formula, space group, method, remark, total-energy difference E − E_P1 [meV/atom]
tetragonal selenium dioxide, I4_1/amd, HSE06+D3(BJ), doubtful: it includes the strain energy of another functional's geometry, 530.8
monoclinic ZrSeTe, P2_1/m, HSE06+D3(BJ), doubtful: it includes the strain energy of another functional's geometry, 4.73
AlSe2, P63/mmc, PBEsol+D3(BJ), doubtful: it includes the strain energy of another functional's geometry, 100.8
trigonal MoSeTe, P-3m1, SevenNet-0 (machine-learned potential), doubtful: it includes the strain energy of another functional's geometry, -20.68
rutile tin dioxide, -, r2SCAN+rVV10, doubtful: it includes the strain energy of another functional's geometry, -589.3